## Sr-doped antipolar orthorhombic Pbca HfO₂ with 3.12% Sr on the cation sites and 1.56% charge-compensating O vacancies on the O sites, clamped to the polar phase's (111) plane at +2% biaxial strain, in its own lowest orientation, one quasi-random Hf31SrO63 cell
r2SCAN+rVV10 results
mean Bader charge of Sr: 1.61 e
mean Bader charge of Hf: 2.73 e
mean Bader charge of O: -1.37 e

## Sr-doped tetragonal (P42/nmc) ZrO₂ with Sr on 6.25% of cation sites and compensating vacancies on 3.12% of O sites, stress-free, one quasi-random Zr30Sr2O62 cell
r2SCAN+rVV10 results
mean Bader charge of Sr: 1.59 e
mean Bader charge of Zr: 2.69 e
mean Bader charge of O: -1.35 e

## Sr-doped antipolar orthorhombic Pbca ZrO₂ with 3.12% Sr on the cation sites and 1.56% charge-compensating O vacancies on the O sites, clamped to the polar phase's (001) plane at -1% biaxial strain, in its own lowest orientation, one quasi-random Zr31SrO63 cell
r2SCAN+rVV10 results
mean Bader charge of Sr: 1.59 e
mean Bader charge of Zr: 2.68 e
mean Bader charge of O: -1.35 e

## polar orthorhombic (Pca21) ZrO2 with Sr on 3.12% of the cation sites and W on 3.12% of the cation sites, stress-free, one quasi-random Zr30SrWO64 cell
r2SCAN+rVV10 results
mean Bader charge of Sr: 1.59 e
mean Bader charge of Zr: 2.69 e
mean Bader charge of W: 3.13 e
mean Bader charge of O: -1.33 e

## monoclinic (P21/c) Hf0.5Zr0.5O2 with Sr on 3.12% of the cation sites and compensating vacancies on 1.56% of the O sites, stress-free, one quasi-random Zr16Hf15SrO63 cell
r2SCAN+rVV10 results
mean Bader charge of Sr: 1.59 e
mean Bader charge of Hf: 2.72 e
mean Bader charge of Zr: 2.68 e
mean Bader charge of O: -1.35 e

## Sr-doped antipolar orthorhombic Pbca HfO₂ with 3.12% Sr on the cation sites and 1.56% charge-compensating O vacancies on the O sites, stress-free, one quasi-random Hf31SrO63 cell
r2SCAN+rVV10 results
mean Bader charge of Sr: 1.60 e
mean Bader charge of Hf: 2.73 e
mean Bader charge of O: -1.37 e

## cation-codoped polar orthorhombic ZrO₂ containing Sr (6.25% of cation sites) and Mo (6.25% of cation sites), stress-free, one quasi-random Zr28Sr2Mo2O64 cell
r2SCAN+rVV10 results
mean Bader charge of Sr: 1.59 e
mean Bader charge of Zr: 2.68 e
mean Bader charge of Mo: 2.84 e
mean Bader charge of O: -1.31 e

## polar o-Hf₀.₅Zr₀.₅O₂ with 3.12% of the cations replaced by Sr and 1.56% of the O sites left vacant as compensation, (001) film at +3% biaxial strain, one quasi-random Zr16Hf15SrO63 cell
r2SCAN+rVV10 results
mean Bader charge of Sr: 1.60 e
mean Bader charge of Hf: 2.73 e
mean Bader charge of Zr: 2.69 e
mean Bader charge of O: -1.36 e

## P21/c ZrO₂ with 6.25% of the cations replaced by Sr, charge-balanced by O vacancies at 3.12% site concentration, clamped to the polar phase's (001) plane at +2% biaxial strain, in its own lowest orientation, one quasi-random Zr30Sr2O62 cell
r2SCAN+rVV10 results
remark: the monoclinic phase is strongly distorted
mean Bader charge of Sr: 1.59 e
mean Bader charge of Zr: 2.67 e
mean Bader charge of O: -1.35 e